Relaxed structures from a DFT study of an ordered monolayer of the carboxylic acid C7H5F9O2 (R-COOH → RCOO* + H*, R = 1H,1H,2H,2H-perfluorohexyl, H* on a surface anion) on bare monoclinic HfO2(-111)

They can include metastable forms, forms that only their symmetry keeps from distorting, and reference structures, such as a clean host or a free molecule. Many lattices were held, and may come from another functional. Learned potentials proposed many of the starting structures, and made any amorphous part.

A slab (21 C, 27 F, 15 H, 24 Hf and 54 O atoms), relaxed in rev-vdW-DF2 with the first 24 atoms held:
141
Lattice="6.9255 11.0328 0 -5.6051 3.6776 0 0 0 36" pbc="T T F"
O -3.946 3.174 1
O 2.319 6.852 1
O -0.62 7.771 1.448
O 5.645 11.448 1.448
O -1.22 4.177 1.553
O -0.56 11.532 1.553
Hf -2.428 2.306 1.904
O 2.559 4.306 1.949
Hf -1.768 9.662 1.904
O 3.219 11.661 1.949
O -3.834 5.665 2.135
O 2.431 9.343 2.135
Hf -1.815 6.234 2.16
Hf 4.451 9.911 2.16
Hf 0.645 3.772 2.445
Hf -5.026 3.994 2.425
Hf 1.239 7.671 2.425
Hf 1.305 11.128 2.445
O 0.221 5.776 2.943
O 0.881 13.131 2.943
O -0.571 2.208 3.154
O 0.089 9.564 3.154
O -3.357 3.06 3.492
O 2.908 6.738 3.492
O -1.874 6.575 4.127
O 4.387 10.257 4.129
O 1.032 3.842 4.512
O 1.7 11.203 4.501
O -5.375 3.943 4.743
O 0.897 7.641 4.738
Hf 0.539 13.059 5.046
Hf -0.121 5.712 5.051
O -1.392 4.097 5.23
O 4.878 7.779 5.2
Hf -0.285 2.254 5.289
Hf 0.379 9.623 5.302
O -2.219 1.663 5.543
Hf -3.338 3.477 5.487
Hf 2.927 7.194 5.472
O -1.555 9.044 5.565
Hf -2.814 7.466 5.754
Hf 3.441 11.129 5.761
O -3.82 5.482 6.045
O 2.447 9.198 6.066
O 1.642 5.625 6.257
O 2.272 12.939 6.285
O -1.112 6.568 6.616
O 5.129 10.202 6.628
O -0.287 2.673 7.336
O 0.446 10.08 7.335
O 3.258 7.269 7.619
O -3.005 3.459 7.659
O -3.226 7.363 7.837
O 3.163 11.111 7.912
Hf -4.159 5.384 8.13
Hf 2.115 9.077 8.191
O -5.44 3.81 8.339
Hf 2.043 5.692 8.402
O 0.89 7.496 8.467
Hf 2.582 13.052 8.454
O 0.106 5.101 8.645
Hf -1.115 6.924 8.644
Hf 5.141 10.503 8.652
O 0.682 12.43 8.687
Hf -1.202 3.638 8.901
O -1.55 8.903 8.943
Hf -0.655 10.841 8.927
O -2.408 5.345 9.134
O 3.871 9.01 9.302
O -2.3 1.626 9.426
O 0.415 2.5 9.826
O 1.104 9.974 9.831
H -2.275 1.518 10.401
O 2.183 6.156 10.525
H 0.81 2.916 10.612
O 2.405 13.533 10.591
H 1.094 9.619 10.736
O -0.855 6.576 10.815
O 5.874 10.599 10.764
O 4.261 6.879 11.042
O -1.095 4.312 11.051
C 1.402 13.986 11.253
C 3.124 6.412 11.357
C -1.07 5.514 11.488
F 1.49 11.337 12.364
C 1.607 14.244 12.735
H -4.808 4.19 12.809
H 2.038 5.357 12.839
C 2.791 6.158 12.815
H 3.401 13.01 12.937
C -1.378 5.751 12.951
H -2.265 6.406 12.965
H -2.121 3.729 13.156
H 2.292 7.068 13.196
H -0.981 8.725 13.21
H 6.231 10.683 13.212
H -0.567 6.354 13.388
F 0.474 3.489 13.49
C 2.458 13.203 13.471
C 1.737 11.881 13.614
C -1.609 9.486 13.698
C -1.669 4.509 13.785
F 3.704 10.574 13.787
H -0.982 10.368 13.884
F 0.502 12.056 14.208
F 1.771 9.592 14.26
C -0.437 3.938 14.439
C 2.487 10.756 14.396
H 2.705 13.571 14.479
F -1.253 1.737 14.567
H -2.36 4.761 14.598
F -2.835 7.783 14.819
C -2.094 8.939 15.027
F 0.195 4.903 15.189
C -0.772 2.742 15.375
F -4.218 5.439 15.391
F -0.035 7.806 15.389
F 2.681 6.173 15.645
C 2.731 10.989 15.923
C -0.982 8.557 16.045
F 4.297 9.169 16.058
F 3.666 11.979 16.057
C 0.38 2.157 16.239
F -1.765 3.141 16.231
F 6.579 10.898 16.326
F -0.401 9.717 16.476
F 1.591 11.414 16.532
C 3.256 9.74 16.706
F -1.849 6.492 16.893
F 2.286 8.821 16.86
C 0.036 0.906 17.109
F 0.843 3.116 17.081
C -1.443 7.737 17.296
F -4.454 4.215 17.781
F 0.685 6.8 17.899
F -2.489 8.381 17.889
F 3.671 10.14 17.929
F -0.941 1.174 17.995
C -0.359 7.497 18.398
F 0.089 8.661 18.915
F -0.923 6.774 19.394

A slab (21 C, 27 F, 15 H, 24 Hf and 54 O atoms), relaxed in rev-vdW-DF2 with the first 24 atoms held:
141
Lattice="6.9255 11.0328 0 -5.6051 3.6776 0 0 0 36" pbc="T T F"
O -3.946 3.174 1
O 2.319 6.852 1
O -0.62 7.771 1.448
O 5.645 11.448 1.448
O -1.22 4.177 1.553
O -0.56 11.532 1.553
Hf -2.428 2.306 1.904
O 2.559 4.306 1.949
Hf -1.768 9.662 1.904
O 3.219 11.661 1.949
O -3.834 5.665 2.135
O 2.431 9.343 2.135
Hf -1.815 6.234 2.16
Hf 4.451 9.911 2.16
Hf 0.645 3.772 2.445
Hf -5.026 3.994 2.425
Hf 1.239 7.671 2.425
Hf 1.305 11.128 2.445
O 0.221 5.776 2.943
O 0.881 13.131 2.943
O -0.571 2.208 3.154
O 0.089 9.564 3.154
O -3.357 3.06 3.492
O 2.908 6.738 3.492
O -1.878 6.574 4.131
O 4.394 10.266 4.133
O 1.028 3.839 4.513
O 1.702 11.203 4.501
O 0.895 7.636 4.723
O -5.369 3.946 4.757
Hf -0.131 5.71 5.058
Hf 0.544 13.062 5.057
O 4.873 7.783 5.191
Hf -0.275 2.257 5.318
O -1.388 4.097 5.252
Hf 0.38 9.612 5.252
Hf -3.336 3.479 5.493
Hf 2.919 7.186 5.46
O -2.214 1.669 5.562
O -1.557 9.045 5.553
Hf -2.821 7.471 5.755
Hf 3.451 11.131 5.765
O -3.806 5.489 6.065
O 2.448 9.191 6.053
O 1.625 5.617 6.258
O 2.292 12.941 6.288
O -1.113 6.591 6.626
O 5.134 10.207 6.643
O 0.447 10.084 7.268
O -0.268 2.651 7.366
O 3.241 7.247 7.582
O -2.992 3.496 7.701
O -3.19 7.405 7.854
O 3.134 11.055 7.922
Hf -4.136 5.383 8.166
Hf 2.148 9.083 8.165
O -5.416 3.796 8.405
Hf 1.982 5.704 8.429
O 0.874 7.537 8.36
Hf 2.618 13.032 8.482
O 0.705 12.394 8.629
O 0.049 5.125 8.66
Hf -1.136 6.961 8.656
Hf 5.158 10.495 8.689
Hf -0.627 10.829 8.76
Hf -1.233 3.617 8.96
O -1.623 8.997 9.135
O -2.38 5.412 9.238
O 3.877 8.93 9.308
O -2.285 1.537 9.392
O 0.496 2.564 9.807
O 0.978 9.908 9.861
H -2.243 1.55 10.433
H 0.659 9.172 10.42
H 0.941 2.865 10.617
O 1.771 6.133 10.559
O 2.369 13.357 10.569
O -0.318 7.008 10.726
O 5.826 10.343 10.769
O -1.462 3.77 11.073
C 0.823 6.713 11.202
C 1.34 13.694 11.262
O -1.968 1.775 11.972
C -1.489 2.93 12.059
C 1.142 7.139 12.619
H 2.014 7.817 12.553
H -0.458 8.623 12.719
C 1.534 13.718 12.758
H -4.794 3.594 12.96
H 2.176 12.866 13.034
H -0.312 4.325 13.189
H 1.501 6.259 13.178
H 5.18 10.873 13.172
C -0.027 7.817 13.334
C -0.901 3.415 13.372
H -0.832 7.094 13.533
H 5.305 9.118 13.501
C 5.838 10.081 13.56
H -0.24 2.628 13.769
H -2.699 4.472 14.022
C -2.01 3.696 14.395
F 1.322 9.451 14.422
H -2.591 2.784 14.595
C 0.425 8.414 14.651
F -1.307 10.019 14.766
C 6.14 10.37 15.014
F -0.107 0.547 15.12
F 1.09 7.47 15.396
F 4.098 11.5 15.417
F -0.676 5.333 15.487
C -0.747 8.997 15.501
F 1.367 13.081 15.54
C -1.427 4.189 15.706
F -1.7 8.023 15.653
F 4.162 9.307 15.768
C 4.869 10.471 15.911
F -0.572 3.255 16.242
F -3.273 5.562 16.238
F 0.381 10.671 16.748
C -2.528 4.528 16.755
F -3.338 3.431 16.875
C -0.376 9.548 16.915
F 3.128 7.022 17.163
C 5.101 10.722 17.437
F -1.111 0.842 17.597
F 0.352 8.62 17.6
C -1.599 9.915 17.822
F 3.047 11.901 17.892
F 5.815 9.681 17.955
F -1.175 5.97 18.09
C -2.049 4.925 18.184
F -2.238 8.8 18.236
F 3.064 9.733 18.251
C 3.804 10.863 18.303
F -1.407 3.859 18.746
F -3.868 6.42 18.714
F -1.144 10.581 18.907
C -3.188 5.347 19.171
F -4.056 4.329 19.363
F 4.173 11.079 19.586
F -2.626 5.666 20.359

A slab (21 C, 27 F, 15 H, 24 Hf and 54 O atoms), relaxed in rev-vdW-DF2 with the first 24 atoms held:
141
Lattice="6.9255 11.0328 0 -5.6051 3.6776 0 0 0 36" pbc="T T F"
O -3.946 3.174 1
O 2.319 6.852 1
O -0.62 7.771 1.448
O 5.645 11.448 1.448
O -1.22 4.177 1.553
O -0.56 11.532 1.553
Hf -2.428 2.306 1.904
O 2.559 4.306 1.949
Hf -1.768 9.662 1.904
O 3.219 11.661 1.949
O -3.834 5.665 2.135
O 2.431 9.343 2.135
Hf -1.815 6.234 2.16
Hf 4.451 9.911 2.16
Hf 0.645 3.772 2.445
Hf -5.026 3.994 2.425
Hf 1.239 7.671 2.425
Hf 1.305 11.128 2.445
O 0.221 5.776 2.943
O 0.881 13.131 2.943
O -0.571 2.208 3.154
O 0.089 9.564 3.154
O -3.357 3.06 3.492
O 2.908 6.738 3.492
O -1.873 6.577 4.131
O 4.386 10.256 4.128
O 1.033 3.846 4.514
O 1.698 11.201 4.5
O -5.375 3.944 4.743
O 0.897 7.638 4.739
Hf 0.538 13.057 5.044
Hf -0.122 5.713 5.056
O -1.393 4.099 5.227
O 4.876 7.778 5.202
Hf -0.283 2.256 5.287
Hf 0.378 9.621 5.299
O -2.218 1.663 5.544
Hf -3.337 3.479 5.485
Hf 2.926 7.19 5.472
O -1.556 9.043 5.564
Hf -2.814 7.467 5.762
Hf 3.441 11.129 5.754
O -3.819 5.484 6.045
O 2.447 9.195 6.065
O 1.64 5.625 6.27
O 2.272 12.937 6.277
O -1.109 6.569 6.629
O 5.128 10.204 6.622
O -0.28 2.683 7.332
O 0.443 10.076 7.329
O 3.252 7.264 7.62
O -3.004 3.456 7.652
O -3.22 7.368 7.848
O 3.157 11.105 7.908
Hf -4.161 5.385 8.13
Hf 2.114 9.08 8.189
O -5.439 3.807 8.33
Hf 2.045 5.695 8.421
Hf 2.584 13.051 8.44
O 0.887 7.505 8.497
Hf 5.141 10.505 8.641
O 0.111 5.107 8.67
Hf -1.118 6.918 8.664
O 0.682 12.423 8.668
Hf -1.201 3.635 8.901
Hf -0.655 10.846 8.918
O -1.546 8.903 8.969
O -2.408 5.337 9.122
O 3.874 9.011 9.288
O -2.298 1.624 9.415
O 0.416 2.5 9.817
O 1.105 9.975 9.862
H -2.282 1.526 10.391
O 2.213 6.229 10.537
H 0.778 2.861 10.644
H 0.925 9.391 10.622
O 2.373 13.449 10.571
O 5.859 10.56 10.75
O -0.917 6.532 10.863
O -1.145 4.264 11.045
O 4.304 6.917 11.048
C 1.343 13.818 11.246
C 3.154 6.479 11.37
C -1.176 5.459 11.506
H 1.658 11.542 12.679
C 1.448 13.715 12.748
C 2.822 6.261 12.831
H 2.061 5.468 12.878
C -1.629 5.653 12.939
H -2.599 6.179 12.871
H 3.202 12.407 12.859
H -4.904 3.552 13.117
H -2.177 3.556 13.162
H 2.33 7.182 13.198
H -0.938 8.844 13.225
H 6.043 10.104 13.174
C 2.144 12.408 13.16
H -0.953 6.367 13.431
F 0.367 3.433 13.559
C -1.577 9.594 13.718
C -1.817 4.392 13.782
H -0.959 10.48 13.931
C -0.545 3.951 14.476
H -2.558 4.583 14.569
F 3.957 10.787 14.638
C 2.055 12.237 14.658
F -2.809 7.866 14.777
F 1.956 9.874 14.81
F -1.294 1.756 14.907
C -2.073 9.013 15.031
F 0.728 12.203 15.044
F 0.069 5.022 15.085
C 2.721 10.941 15.214
F 2.633 13.321 15.292
F -0.013 7.879 15.382
C -0.805 2.862 15.563
F -4.249 5.571 15.585
F 2.689 6.228 15.655
C -0.961 8.618 16.051
C 0.408 2.417 16.428
F -1.768 3.335 16.414
F -0.38 9.772 16.498
C 2.895 10.914 16.771
F -1.907 6.579 16.87
F 4.534 9.167 16.851
F 6.577 11.23 16.98
F 0.914 3.502 17.072
F 2.438 8.586 17.134
F 3.84 11.835 17.119
C -1.432 7.791 17.291
C 3.349 9.549 17.375
F 1.716 11.257 17.363
C 0.14 1.332 17.523
F 0.63 6.7 17.857
F -2.429 8.482 17.915
F -4.286 4.724 18.125
C -0.353 7.466 18.375
F -0.722 1.788 18.455
F 3.49 9.693 18.712
F 0.18 8.591 18.899
F -0.958 6.775 19.369

A slab (7 C, 9 F, 5 H, 12 Hf and 26 O atoms), relaxed in rev-vdW-DF2 with the first 12 atoms held:
59
Lattice="6.2653 3.6776 0 -5.6051 3.6776 0 0 0 36" pbc="T T F"
O -3.946 3.174 1
O 4.985 4.093 1.448
O -1.22 4.177 1.553
Hf -2.428 2.306 1.904
O 2.559 4.306 1.949
O 1.771 1.988 2.135
Hf 3.791 2.556 2.16
Hf 0.645 3.773 2.445
Hf -5.026 3.994 2.425
O 0.221 5.776 2.943
O -0.571 2.208 3.154
O -3.358 3.061 3.492
O 3.732 2.9 4.126
O 1.034 3.854 4.504
O 0.228 0.273 4.74
Hf -0.11 5.703 5.029
O -1.389 4.099 5.206
Hf -0.288 2.261 5.314
Hf -3.339 3.506 5.488
O -2.219 1.674 5.58
Hf 2.759 3.786 5.743
O 1.78 1.821 6.046
O 1.625 5.616 6.286
O 4.479 2.858 6.598
O -0.222 2.739 7.343
O -2.989 3.579 7.655
O 2.402 3.685 7.826
Hf 1.483 1.727 8.194
O 0.219 0.13 8.425
Hf 4.5 3.223 8.539
Hf 2.036 5.677 8.455
Hf -1.264 3.538 8.945
O 0.102 5.115 8.871
O -2.212 1.499 9.029
O -2.347 5.398 9.281
O 0.464 2.578 9.849
O 2.228 6.322 10.524
H 0.368 2.119 10.701
O -1.929 3.237 11.042
C -3.026 2.66 11.313
H 2.132 3.872 11.734
C 2.028 4.531 12.611
H 1.028 4.988 12.557
C 3.129 5.598 12.626
H -2.153 1.471 12.826
F 1.092 1.806 12.804
H -3.306 2.656 13.428
F 3.338 3.029 13.91
C 2.114 3.676 13.855
C 1.022 2.572 13.952
F -0.204 3.18 13.981
F 0.484 7.199 14.171
F -3.333 4.532 15.05
F 2.017 4.459 14.989
C 1.127 1.595 15.17
C -0.054 0.58 15.306
F -1.219 1.216 15.543
F 1.18 2.308 16.328
F 0.861 7.099 16.333

A slab (7 C, 9 F, 5 H, 12 Hf and 26 O atoms), relaxed in rev-vdW-DF2 with the first 12 atoms held:
59
Lattice="6.2653 3.6776 0 -5.6051 3.6776 0 0 0 36" pbc="T T F"
O -3.946 3.174 1
O 4.985 4.093 1.448
O -1.22 4.177 1.553
Hf -2.428 2.306 1.904
O 2.559 4.306 1.949
O 1.771 1.988 2.135
Hf 3.791 2.556 2.16
Hf 0.645 3.773 2.445
Hf -5.026 3.994 2.425
O 0.221 5.776 2.943
O -0.571 2.208 3.154
O -3.358 3.061 3.492
O 3.733 2.903 4.126
O 1.034 3.855 4.503
O 0.228 0.274 4.74
Hf -0.11 5.704 5.029
O -1.388 4.1 5.201
Hf -0.287 2.263 5.313
Hf -3.339 3.508 5.487
O -2.217 1.675 5.584
Hf 2.76 3.788 5.742
O 1.781 1.825 6.045
O 1.627 5.616 6.284
O 4.475 2.851 6.599
O -0.216 2.753 7.342
O -2.981 3.583 7.649
O 2.407 3.692 7.827
Hf 1.487 1.731 8.191
O 0.215 0.138 8.384
Hf 4.501 3.231 8.541
Hf 2.04 5.686 8.452
Hf -1.261 3.541 8.942
O 0.11 5.128 8.892
O -2.214 1.506 9.042
O -2.344 5.398 9.278
O 0.463 2.575 9.845
O -4.036 2.756 10.486
H 0.391 2.153 10.718
O -1.918 3.274 11.05
C -3.075 2.844 11.335
H 1.529 4.556 11.963
H 3.105 3.905 12.488
C -3.38 2.393 12.745
C 2.318 4.641 12.727
F 0.36 2.628 13.015
H -4.141 3.079 13.152
H -2.479 2.47 13.365
F 2.198 1.947 14.057
C 1.149 2.828 14.128
C 1.718 4.277 14.066
F -0.619 0.495 14.418
F 0.673 5.13 14.372
F 2.653 4.402 15.073
F -0.916 3.155 15.276
C 0.277 2.493 15.383
C -0.061 0.979 15.56
F -4.559 3.938 15.844
F 0.915 2.908 16.512
F -0.942 0.832 16.567

A slab (7 C, 9 F, 5 H, 12 Hf and 26 O atoms), relaxed in rev-vdW-DF2 with the first 12 atoms held:
59
Lattice="6.2653 3.6776 0 -5.6051 3.6776 0 0 0 36" pbc="T T F"
O -3.946 3.174 1
O 4.985 4.093 1.448
O -1.22 4.177 1.553
Hf -2.428 2.306 1.904
O 2.559 4.306 1.949
O 1.771 1.988 2.135
Hf 3.791 2.556 2.16
Hf 0.645 3.773 2.445
Hf -5.026 3.994 2.425
O 0.221 5.776 2.943
O -0.571 2.208 3.154
O -3.358 3.061 3.492
O 3.734 2.915 4.137
O 1.038 3.848 4.504
O 0.233 0.27 4.738
Hf -0.129 5.707 5.067
O -1.398 4.103 5.196
Hf -0.276 2.255 5.263
Hf -3.347 3.499 5.476
O -2.212 1.682 5.578
Hf 2.787 3.779 5.777
O 1.786 1.83 6.056
O 1.629 5.593 6.286
O 4.474 2.867 6.662
O -0.203 2.761 7.272
O -3.024 3.58 7.605
O 2.423 3.689 7.917
Hf 1.492 1.732 8.186
O 0.203 0.17 8.368
Hf 1.988 5.696 8.459
Hf 4.485 3.249 8.711
O 0.062 5.085 8.721
Hf -1.268 3.511 8.766
O -2.265 1.637 9.129
O -2.378 5.301 9.321
O 0.301 2.532 9.876
H -0.035 1.772 10.398
O 1.759 6.06 10.585
O 5.268 3.228 10.774
C 0.692 6.318 11.247
H -0.079 3.894 11.895
H -1.396 4.988 12.424
C -0.379 4.631 12.659
C 0.614 5.809 12.666
F -1.3 1.991 12.921
H 1.609 5.477 12.987
H 0.253 6.606 13.331
F -2.696 3.309 14.035
C -0.401 3.919 13.992
C -1.439 2.76 14.055
F 0.837 3.361 14.26
F 3.538 3.8 14.362
F -0.683 4.798 15.016
F -0.198 1.029 15.13
C -1.313 1.809 15.291
C 3.749 4.514 15.497
F 2.624 5.188 15.812
F -1.176 2.547 16.428
F 4.036 3.659 16.5

A slab (7 C, 9 F, 5 H, 12 Hf and 26 O atoms), relaxed in rev-vdW-DF2 with the first 12 atoms held:
59
Lattice="6.2653 3.6776 0 -5.6051 3.6776 0 0 0 36" pbc="T T F"
O -3.946 3.174 1
O 4.985 4.093 1.448
O -1.22 4.177 1.553
Hf -2.428 2.306 1.904
O 2.559 4.306 1.949
O 1.771 1.988 2.135
Hf 3.791 2.556 2.16
Hf 0.645 3.773 2.445
Hf -5.026 3.994 2.425
O 0.221 5.776 2.943
O -0.571 2.208 3.154
O -3.358 3.061 3.492
O 3.737 2.92 4.134
O 1.039 3.852 4.504
O 0.232 0.272 4.738
Hf -0.125 5.708 5.063
O -1.399 4.104 5.181
Hf -0.278 2.259 5.269
Hf -3.343 3.505 5.477
O -2.209 1.682 5.586
Hf 2.788 3.78 5.772
O 1.781 1.834 6.048
O 1.633 5.597 6.284
O 4.468 2.849 6.657
O -0.203 2.792 7.275
O -3.008 3.597 7.608
O 2.424 3.692 7.906
Hf 1.493 1.74 8.174
O 0.197 0.172 8.309
Hf 1.997 5.703 8.444
Hf 4.493 3.249 8.696
Hf -1.26 3.525 8.795
O 0.086 5.09 8.766
O -2.257 1.63 9.106
O -2.374 5.324 9.322
O 0.315 2.506 9.864
H -0.124 1.772 10.345
O 1.892 6.336 10.528
O 5.347 3.365 10.741
C 0.931 6.887 11.171
H 2.129 1.424 11.672
F -1.678 3.445 11.831
C -5.016 3.776 12.534
C -3.693 4.556 12.605
H -0.242 0.753 12.828
C -2.456 3.735 12.949
F 0.666 4.082 13.149
H 1.264 6.621 13.252
H 1.804 1.638 13.391
F -2.768 2.523 13.526
F -1.339 5.77 13.47
C -1.537 4.502 13.953
C -0.135 3.886 14.239
F -0.255 2.539 14.456
F -2.212 4.599 15.146
F 1.89 4.017 15.466
C 0.613 4.466 15.486
F 0.63 5.82 15.457
F 0.032 4.062 16.632
